First-principles data

compound & symmetry & method & energy of formation [eV per atom] \\
\hline
Mg₂HgZnO₄ & Amm2 & DFT-PBE & -1.65 \\